reaction Ru(EtCp)* + H* → Ru* + EtCpH* on Ru(0001), EtCpH: 1-ethylcyclopentadiene by rev-vdW-DF2 (remark: the saddle has no imaginary mode on a rigid slab; the saddle is only one stage's, and another may be higher; DFT didn't follow the whole path) → d(Ru–C) at the transition state for the bond being cleaved 2.13 Å, TS C···H distance (bond formation) 1.12 Å, net adsorbate charge at the transition state from Bader analysis -0.45 e, ZPE correction to the forward barrier -0.04 eV
reaction Ru(tmm)(CO)2* → Ru(tmm)(CO)* + CO* on Ru/Si-terminated CsCl-type RuSi(110), tmm: trimethylenemethane by rev-vdW-DF2 → d(Ru–C) at the transition state for the bond being cleaved 2.46 Å, modulus of the imaginary harmonic frequency of the transition structure on a rigid slab 121 1/cm, net adsorbate charge at the transition state from Bader analysis -0.82 e, ZPE correction to the forward barrier -0.01 eV
reaction Ru(acac)2(CO)2* → Ru(acac)(CO)2* + acac* on Al-terminated RuAl(100), acac: acetylacetonate by rev-vdW-DF2 → d(Ru–C) at the transition state for the bond being cleaved 3.20 Å, modulus of the imaginary harmonic frequency of the transition structure on a rigid slab 38 1/cm, net adsorbate charge at the transition state from Bader analysis -3.42 e, ZPE correction to the forward barrier -0.06 eV